With DFT-r2SCAN, we obtain for Sr2AgIn4Al3 (space group P-4m2, #115) an electrons per atom (filled shells, Ag 4d) of 9.8, a band centre from the Fermi level (filled shells, Ag 4d) of -5.01 eV, an electrons per atom (filled shells, In 5s) of 1.1, a band centre from the Fermi level (filled shells, In 5s) of -5.95 eV, an electrons per atom (filled shells, In 5p) of 2.4 and a band centre from the Fermi level (filled shells, In 5p) of -2.77 eV. With DFT-r2SCAN, we obtain for NiPd2Sb2 (space group Ibam, #72) an electrons per atom (filled shells, Ni 3d) of 8.9, a band centre from the Fermi level (filled shells, Ni 3d) of -1.93 eV, an electrons per atom (filled shells, Pd 4d) of 9.3, a band centre from the Fermi level (filled shells, Pd 4d) of -3.24 eV, an electrons per atom (filled shells, Sb 5s) of 1.7 and a band centre from the Fermi level (filled shells, Sb 5s) of -9.60 eV. With DFT-r2SCAN, we obtain for Y3Pt4Zn2 (space group C2/m, #12) an electrons per atom (filled shells, Y 4d) of 2.0, a band centre from the Fermi level (filled shells, Y 4d) of -3.00 eV, an electrons per atom (filled shells, Pt 5d) of 9.2, a band centre from the Fermi level (filled shells, Pt 5d) of -3.37 eV, an electrons per atom (filled shells, Zn 3d) of 10 and a band centre from the Fermi level (filled shells, Zn 3d) of -7.35 eV. With r2SCAN+rVV10, we obtain for tin ditelluride (space group P-3m1, #164) an electrons per atom (filled shells, Sn 5s) of 1.4, a band centre from the Fermi level (filled shells, Sn 5s) of -7.56 eV, an electrons per atom (filled shells, Sn 5p) of 2.3, an electrons per atom (filled shells, Te 5s) of 1.8, a band centre from the Fermi level (filled shells, Te 5s) of -10.75 eV and an electrons per atom (filled shells, Te 5p) of 4.2. With DFT-r2SCAN, we obtain for Eu(HF2)2 (space group Fddd, #70) an electrons per atom (filled shells, Eu 5d) of 0.5, a band centre from the valence band top (filled shells, Eu 5d) of -8.42 eV, an electrons per atom (filled shells, Eu 4f) of 7.0, a band centre from the valence band top (filled shells, Eu 4f) of -0.06 eV, an electrons per atom (filled shells, H 1s) of 0.1 and a band centre from the valence band top (filled shells, H 1s) of -11.94 eV. Calculations on LiCa2Si3 (space group Pnnm, #58) with DFT-r2SCAN yield an electrons per atom (filled shells, Si 3p) of 3.5 and a band centre from the Fermi level (filled shells, Si 3p) of -2.63 eV. With DFT-r2SCAN, we obtain for TaNbRhIr (space group I-4m2, #119) an electrons per atom (filled shells, Ta 5d) of 3.9, a band centre from the Fermi level (filled shells, Ta 5d) of -2.71 eV, an electrons per atom (filled shells, Nb 4d) of 4.2, a band centre from the Fermi level (filled shells, Nb 4d) of -2.69 eV, an electrons per atom (filled shells, Rh 4d) of 8.2 and a band centre from the Fermi level (filled shells, Rh 4d) of -3.00 eV. With DFT-r2SCAN, we obtain for TiFeRuSn (space group F-43m, #216) an electrons per atom (filled shells, Ti 3d) of 2.8, a band centre from the valence band top (filled shells, Ti 3d) of -2.62 eV, an electrons per atom (filled shells, Fe 3d) of 7.0, a band centre from the valence band top (filled shells, Fe 3d) of -1.91 eV, an electrons per atom (filled shells, Ru 4d) of 7.6 and a band centre from the valence band top (filled shells, Ru 4d) of -2.99 eV. Calculations on Tl2SnTeSe (space group P21/m, #11) with r2SCAN+rVV10 yield an electrons per atom (filled shells, Tl 6s) of 1.8, a band centre from the Fermi level (filled shells, Tl 6s) of -5.92 eV, an electrons per atom (filled shells, Tl 6p) of 1.2, an electrons per atom (filled shells, Sn 5s) of 1.6, a band centre from the Fermi level (filled shells, Sn 5s) of -7.30 eV and an electrons per atom (filled shells, Sn 5p) of 2.1. With r2SCAN+rVV10, we obtain for C4H2BrIN2 (space group Pnma, #62) an electrons per atom (filled shells, C 2p) of 2.5, a band centre from the valence band top (filled shells, C 2p) of -5.57 eV, an electrons per atom (filled shells, H 1s) of 0.7, a band centre from the valence band top (filled shells, H 1s) of -6.58 eV, an electrons per atom (filled shells, N 2p) of 3.6 and a band centre from the valence band top (filled shells, N 2p) of -4.08 eV. Calculations on Rb2Te5 (space group C2/m) with r2SCAN+rVV10 yield an electrons per atom (filled shells, Rb 4p) of 6.0, a band centre from the valence band top (filled shells, Rb 4p) of -11.51 eV, an electrons per atom (filled shells, Te 5s) of 1.9, a band centre from the valence band top (filled shells, Te 5s) of -11.05 eV, an electrons per atom (filled shells, Te 5p) of 4.3 and a band centre from the valence band top (filled shells, Te 5p) of -2.58 eV. With r2SCAN+rVV10, we obtain for Y8SiTe3Se3 (space group R-3m, #166) an electrons per atom (filled shells, Te 5p) of 4.5, a band centre from the Fermi level (filled shells, Te 5p) of -4.28 eV, an electrons per atom (filled shells, Se 4p) of 4.5 and a band centre from the Fermi level (filled shells, Se 4p) of -5.20 eV.